Computed values

rev-vdW-DF2 predicts that trigonal HfS₂Te₂W [P-3m1, trigonal] has a density of electronic states g(E) within roughly 0.4 eV on either side of the Fermi level of 0.466 states/eV per atom. HSE06+D3 predicts that Bi2Sb4SeTe8 [Cm] (+1.2% biaxial strain in the (001) plane) has a volume of 32.8 Å3/atom.